Simulation summary

formula  space group  theory  calculated band gap [eV]
CaPb(BO3)2  No. 148  HSE06 hybrid DFT  3.6
CsPaV2O8  No. 164  HSE06 hybrid DFT  4.7
CsRbAl2F8  No. 148  HSE06 hybrid DFT  9.0
FrPaO3  No. 221  r2SCAN meta-GGA  3.0
C34H32N2O4  No. 2  HSE06 hybrid DFT  2.5
PuP2H8Cl6  Fm-3m  r2SCAN+rVV10  0.9
C6H2O2Br4  P21/c  HSE06 hybrid DFT  3.6
Rb5CuCl6  No. 12  HSE06 hybrid DFT  4.2
CuZrTiS4  No. 74  HSE06 hybrid DFT  0.1
Y4Ir2Pd  No. 166  r2SCAN meta-GGA  0.0
YMgAuGa  F-43m  r2SCAN meta-GGA  0.0
Rb4SeS  P4/mmm  HSE06 hybrid DFT  2.8